Computed values

Formula, Space group, Case, Theory, Remark, Result
clean Mo(110), -, "band of the antisymmetric deformation of CH3 bonded to N (2 modes per cell) at the reacting site after the step NMe2* → NMe* + CH3* (earlier: NMe2 is adsorbed alone), 1.1 nm² cell", DFT-PBEsol, not checked against measurements; the product may have lower forms, I_IR per cell (E ⊥ surface) 0.0 km/mol
beryllium-doped germanium (Fd-3m) with a substitutional dopant concentration of 3.4×10²⁰ cm⁻³ (0.781 at.%), -, "periodic array of neutral dopants, at the undoped r2SCAN lattice, no spin-orbit coupling, conduction band edge taken at L", DFT-r2SCAN, not checked against measurements, "VBM energy of the doped crystal relative to the pristine VBM, after alignment at the host cores 0.080 eV; unfolded weight at the valence band edge E_v 97 %; Be character at the top of the valence band 1.2 %; conduction-band shift ΔE_c relative to the undoped crystal, aligned at the host cores 0.043 eV; Bloch character retained by the conduction band edge 98 %; Be-projected weight of the conduction-band edge 0.2 %"
amorphous indium gallium zinc oxide with an atomic ratio of In:Ga:Zn = 5:1:6, -, "Zn atom (bonded to 4 O at 1.92 to 2.12 Å), defect-free, quenched sample 6", r2SCAN with semicore states, such values missed their lab check; a learned potential made the glass, QCC C_Q for Zn-67 43.4 MHz
product complex of the gas-phase protolysis Ti(N(CH3)2)3Cp + N2H4 → Ti(N(CH3)2)2(NH2NH)Cp + HN(CH3)2, -, singlet, PBE0-D3(BJ)//ωB97X-D3(BJ), not checked against measurements, 298 K enthalpy referenced to the isolated reactants -48.0 kJ/mol
reaction WCl5(py)(g) + e⁻ → WCl4(py)(g) + Cl⁻(g), -, py: pyridine, B2GP-PLYP-D3(BJ)//ωB97X-D3(BJ), not checked against measurements, thermodynamic energy threshold E_thr at 0 K -0.61 eV
interstitial H near the interface of HfO2 on Si(001), -, "0.1 Å into the amorphous HfO2 from interface 2, the lower (001) face of Si against HfO2, bonded to 1 O at charge +1, bonded to 1 H at charge -1", HISS, one site in one model; the defect moves or rebonds away from this site; its depth differs with its charge; the same calculation in HSE06 missed its lab check, defect level (+1/-1) above E_V of silicon 1.26 eV
4H-silicon carbide, -, "beryllium–magnesium defect pair (Be_Si–Mg_Si), in its lowest form at each charge", HSEsol, the spin is unsure; not checked against measurements, "ε(0/-1) − E_v 0.65 eV; pressure dependence of the (0/-1) level above E_V, d(E_T − E_V)/dP 0 meV/GPa; pressure derivative of the (0/-1) level depth below the conduction-band minimum 2 meV/GPa"
"Ca-Ge codoped zincblende AlN with 16.7% and 16.7% of the cations replaced, respectively", -, "stress-free, one quasi-random Al32Ca8Ge8N48 cell", DFT (LDA), not checked against measurements, unit-cell parameter a 4.484 Å
amorphous InZnO_x (In/Zn = 2/1), -, "O atom (bonded to 3 In and 1 Zn; 3.55 Å from the defect) at interstitial H (charge -1; as H on metal; nearest metals In at 1.9 Å, In at 2.0 Å, Zn at 2.9 Å, In at 3.1 Å and In at 3.1 Å)", DFT-r2SCAN, such values missed their lab check; a learned potential made the glass; usually not the lowest form at this charge, C_Q (e²qQ/h) of ¹⁷O -1.83 MHz; quadrupole asymmetry parameter η 0.47
α-cristobalite SiO2(101) with 4.9 single silanols per nm², -, "band of the Si-O stretch of OH bonded to Si (mixed with the bend of OH bonded to Si; motion of the slab's own bonds; the 2nd highest in wavenumber of 3 such; 3 modes per cell) at the reacting site after the step O-H* + SiPh(OMe)3 → O-SiPh(OMe)2* + MeOH, 1.6 nm² cell", DFT-PBEsol, "not checked against measurements; another conformer than in r2SCAN+rVV10; the product may have lower forms; rough, from few k-points", "I_IR per cell (in-plane, x + y) 310 km/mol"
"hydroxylated α-Al2O3(0001), with 5.1 terminal OH and 5.1 bridging OH per nm²", -, "Cl atom (bonded to Al of the surface) of reacted SiMe3Cl (split into C3H9Si (on O) and Cl (on Al)), coverage 0.73 per nm²", HSE06 ΔSCF on r2SCAN+rVV10 geometries, not checked against measurements; other products may be lower, Cl 2p3/2 XPS chemical shift from Cl bound to Si in gas-phase chlorotrimethylsilane (TMSCl) -0.25 eV
"hydroxylated monoclinic HfO2(-111), with 2.3 terminal OH, 2.3 bridging OH and 2.3 H2O per nm²", -, "surface O atom (bonded to Hf, and to Si of the adsorbate; accepting an H bond from O; 0.3 Å below the adsorbate-free surface's top heavy atom) beside the adsorbed product of the step O-H* + SiH(NMe2)3 → O-SiH(NMe2)2* + HNMe2, coverage 0.76 per nm²", HSE06 ΔSCF on r2SCAN+rVV10 geometries, "its lab check passed, but had no case like this; the product may have lower forms", binding energy E_b of the oxygen 1s level with respect to the vacuum level of the surface without adsorbates (calibrated to one measured line) 535.42 eV; E_B(O 1s) − E_B(substrate O 1s) 0.70 eV
one Rh atom adsorbed on a monolayer of h-BN, -, -, r2SCAN+rVV10, -, "d_min(adatom–N) at the lowest-energy adsorption site 2.12 Å; vertical distance above the outermost atom of the clean surface, at the minimum-energy site 2.00 Å; Bader charge at the preferred adsorption site 0.12 e; adatom local spin magnetic moment, magnitude, by Hirshfeld analysis at the energetically most favourable site 0.94 μB"
amorphous indium gallium zinc oxide with an atomic ratio of In:Ga:Zn = 2:1:3, -, "In atom (with a share of the trapped electrons; neighbours O at 2.16, 2.26, 2.33, 2.40 and 2.42 Å; nearest metal Zn at 2.77 Å; 3.04 Å from the defect) at interstitial H (charge -1; as a hydroxyl; nearest metals Zn at 2.2 Å, In at 2.4 Å, In at 2.6 Å, Zn at 2.7 Å and Zn at 2.8 Å)", DFT-r2SCAN, "such values missed their lab check, which had only other elements; a learned potential made the glass; it may ionize in a larger cell; metals trap two of the electrons, and in HSE06 such forms are almost never as stable as charge +1", C_Q(¹¹⁵In) -260 MHz; quadrupole asymmetry parameter η 0.32
"H_i defect in amorphous In-Ga-Zn oxide, cation ratio In:Ga:Zn = 2:1:2", -, "161-atom sample no. 2, Fermi level at the conduction band minimum, against ½H2", DFT-HSE06, "a learned potential made the glass; the activation energy is too high, to judge by measurements", "E_form,min + E_mig (long-range), charge +1 0.17 eV"
adsorbate-free Ge(001)-(2x1), -, "band of the symmetric C-H stretch of CH3 bonded to Si (one mode per cell) at the reacting site after the step SiH3CH3(g) → SiH2CH3* + H* (at the two atoms of one dimer (bare Ge and bare Ge)), 2.6 nm² cell", r2SCAN+rVV10, the product may have lower forms, wave number (harmonic) 3007 1/cm; Morse estimate of the anharmonic vibrational wave number 2878 1/cm; ω_harm (D in place of H) 2159 1/cm
"clean NiSi(010) (Pnma setting, b the shortest axis)", -, "Si atom (bonded to 2 H and 2 N, and to 2 Ni of the surface) of intact adsorbed SiH2(NEt2)2, coverage 0.44 per nm²", RPBE ΔSCF on r2SCAN+rVV10 geometries, "its lab check passed, but had no case like this; the thin slab distorts; the surface is metastable, as it has a lower form", "binding energy of the Si 2p3/2 photoemission line (zero at the Fermi level, calibrated using one measured line) 101.05 eV; E_B(Si 2p3/2) − E_B(substrate Si 2p3/2) 1.37 eV"
reaction Ir(MeCp)(cod)* → Ir(cod)* + (MeCp)* on Ir(111) precovered with 1.2 (MeCp) per nm², -, "1.61 nm² cell, cod: 1,5-cyclooctadiene", harmonic transition-state theory on r2SCAN+rVV10//rev-vdW-DF2, "the same calculation in rev-vdW-DF2 missed its lab check on clean surfaces' barriers; the path may rise further; only an estimate, as no saddle converged; may be too fast, as any rise to the separated fragments isn't counted", log10 of the rate constant of the forward reaction in s⁻¹ at 200 °C -0.1; log10 of the rate constant of the forward reaction in s⁻¹ at 300 °C 2.1; log10 of the rate constant of the forward reaction in s⁻¹ at 400 °C 3.6
IrAl, Pm-3m, "randomly placed interstitial N atoms, 6.1 per 100 lattice sites, begun on the site that a learned potential chose", r2SCAN on PBEsol geometries, the interstitials may not be on their most stable site; many interstitials left their starting site, ΔE per interstitial on starting from the DFT-chosen site rather than the original one -0.09 eV
the reaction Rh(CH2CHCHCH2)(Cp)* → Rh(CH2CHCCH2)(Cp)* + H* on Rh(111) precovered with 10.2 O per nm², -, 1.57 nm² cell, harmonic transition-state theory on RPBE//rev-vdW-DF2, "any barrier to entering the layer is left out; may be too fast, as any rise to the separated fragments isn't counted", "log₁₀ of the reaction probability per gas-surface collision at 300 °C, without blocking by the layer -18.2"
HfAl3, No. 139, "free-standing 2.35 nm thick (112) film, D022 structure, 10 atomic layers", RPBE on rescaled r2SCAN geometries, -, N(E_F) 0.419 states/(eV atom)
amorphous Ga2O3, -, "O vacancy with one H 2.1 Å away (charge 0; as H on metal; the missing O was bonded to 3 Ga; the metals nearest to the vacant site are Ga at 1.1 Å, Ga at 1.8 Å, Ga at 3.0 Å, Ga at 3.5 Å and Ga at 3.7 Å)", DFT-HSE06, not checked against measurements; a learned potential made the glass, "relative energy referenced to the average of the two adjacent charge states (if positive, not stable at any Fermi level) 1.27 eV"
electrode reaction [TiOF3(OH)]²⁻ + H⁺ + e⁻ = [TiF3(OH)2]²⁻ (aq), -, -, ωB97M-V/SMD//B3LYP-D4 with 12 explicit outer waters, the method's mean absolute error on like measurements is 0.19 V, standard reduction potential on the SHE scale -0.52 V
gas-phase elimination of the OAc⁻ anion from Cr(OAc)3⁻ to leave Cr(OAc)2, -, -, ωB97M-V//ωB97X-D3(BJ), not checked against measurements, energy of dissociation at 0 K 1.83 eV